Within r²SCAN, Ti3Zr4 in P6_3/m is found to have a L* (CIELAB colour) of 82, an a* of -1, a CIELAB b* of 1 and a C* of 2.

Within r²SCAN, RhCuZn2 in P4/mmm is found to have a L* (CIELAB colour) of 76, an a* of -2, a CIELAB b* of -1 and a C* of 2.

Pt4KGe4 in I422 was studied in r²SCAN, where its L* (CIELAB colour) equals 77, its a* equals -5, its CIELAB b* equals 2 and its C* equals 5.

Within r²SCAN, ZnTi3 in Pm-3n is found to have a L* (CIELAB colour) of 84, an a* of -1, a CIELAB b* of 5 and a C* of 5.

PdRhFe in I4mm was studied in r²SCAN, where its L* (CIELAB colour) equals 85, its a* equals -1, its CIELAB b* equals 3 and its C* equals 3.

Within r²SCAN, HfZr3 in P63/mmc is found to have a L* (CIELAB colour) of 83, an a* of -2, a CIELAB b* of 2 and a C* of 3.

Bi4Y5Se in I4/m was studied in r²SCAN+rVV10, where its L* (CIELAB colour) equals 69, its a* equals -2, its CIELAB b* equals 1 and its C* equals 2.

Within r²SCAN, Cu2SmLiP2 in P-3m1 is found to have a L* (CIELAB colour) of 70, an a* of 1, a CIELAB b* of 0.00 and a C* of 1.

Within r²SCAN, zinc-blende Sn0.5Ge0.5 is found to have a L* (CIELAB colour) of 71, an a* of 4, a CIELAB b* of -2 and a C* of 4.

Al2MnMo in P4mm was studied in r²SCAN, where its L* (CIELAB colour) equals 80, its a* equals 0.00, its CIELAB b* equals -1 and its C* equals 1.

RuNiScSi2 in I-4m2 was studied in r²SCAN, where its L* (CIELAB colour) equals 75, its a* equals 10, its CIELAB b* equals 5 and its C* equals 12.

ScTiAu4Ga2 in P4/mmm was studied in r²SCAN, where its L* (CIELAB colour) equals 80, its a* equals 0.00, its CIELAB b* equals 7 and its C* equals 7.

Within r²SCAN+rVV10, 1T-titanium ditelluride in P-3m1 is found to have a L* (CIELAB colour) of 66, an a* of -1, a CIELAB b* of -3 and a C* of 3.

Zr5ScP6 in C2/m was studied in r²SCAN, where its L* (CIELAB colour) equals 66, its a* equals 0.00, its CIELAB b* equals -4 and its C* equals 4.

Within r²SCAN, Ga2AuPd2 in P4/mbm is found to have a L* (CIELAB colour) of 78, an a* of -1, a CIELAB b* of -2 and a C* of 2.

Within r²SCAN, Ag6SrGe2 in P4/mmm is found to have a L* (CIELAB colour) of 82, an a* of -3, a CIELAB b* of 0.00 and a C* of 3.